DFT results

Compound & Space group & Theory & Remark & Enthalpy of formation [eV/atom] \\
\hline
AlB$_3$SbAs$_3$ & Pm & HSE & - & 0.01 \\
Ta2ZrSi6 & C222 & TPSS & - & -0.57 \\
Sr2IrBiO6 & P-1 & DFT-LDA & not the ground state; doubtful: it includes the strain energy of another functional's geometry & -2.22 \\
Mg$_2$SrBa$_2$Sb$_4$ & C2/m & PBEsol+D3(BJ) & doubtful: it includes the strain energy of another functional's geometry & -0.92 \\